Q: What does DFT (PBEsol) give for ordered In0.8Al0.2As0.6Sb0.4 (space group #160)?
A: The bulk elastic modulus is 51 GPa.

Q: What does DFT (PBEsol) give for NbSiAs (space group #129) ((110) in-plane biaxial strain of -1%)?
A: The EPC constant λ is 0.197 and the electron mean free path λ (300 K) is 12.97 nm.

Task: estimate the r2SCAN meta-GGA result for ordered HgSe0.5Te0.5 (space group #156) (+2.25% uniaxial deformation along [1-100]).
Answer: cell parameter a 4.574 Å, c-axis lattice parameter 14.70 Å, density ρ 7.712 g/cm3, mean nearest-neighbour (NN) spacing 2.739 Å, minimum first-shell distance around Se 2.678 Å and longest Se–X distance (X = first-shell neighbor) 2.758 Å

Q: What does DFT (PBEsol) give for Ba2NiLi (space group #160)?
A: The elastic tensor component C13 is 5.26 GPa, the elastic tensor component C33 is 20.14 GPa, the elastic tensor component C44 is 4.57 GPa, the Poisson's ratio (Voigt–Reuss–Hill average) is 0.295, the v_L (polycrystal) is 2.246 km s⁻¹ and the transverse elastic wave velocity in the polycrystal is 1.210 km s⁻¹.

Task: estimate the HISS result for Sc2AlIn (space group Fm-3m).
Answer: N(E) within ~0.2 eV of E_F 0.395 states/eV per atom, average band velocity magnitude at E_F 4.612 10⁵ m/s, Hill shear modulus 34.22 GPa, isotropic Young's modulus in the Voigt–Reuss–Hill (VRH) scheme 89.64 GPa, elastic tensor component C11 88.72 GPa and elastic tensor component C12 73.29 GPa

Q: What does r2SCAN+SOC give for Ti5MoSi2 (space group #115)?
A: The cell volume per atom is 15.2 Å^3/atom.

Task: estimate the DFT (PBEsol) result for CaCd2Zn2Te5 (space group #160) (-1.5% uniaxial deformation along [0001]) (remark: without LO-TO splitting).
Answer: highest-frequency Γ mode without LO–TO splitting 233 cm⁻¹

Task: estimate the DFT (PBEsol) result for WV3C4 (space group #38).
Answer: bulk elastic modulus 229 GPa